Calculations on the reaction AlH(acac)* → Al(acac)* + H* on Al/Sc-terminated Al3Sc(111) (acac: acetylacetonate) with rev-vdW-DF2 yield an Al–H distance in the transition state, breaking bond of 1.85 Å, a TS imaginary mode frequency with a frozen slab (absolute value) of 13 cm-1, a net QTAIM charge on the adsorbate in the transition state of -0.83 e and a zero-point energy correction to the forward activation energy of -0.07 eV.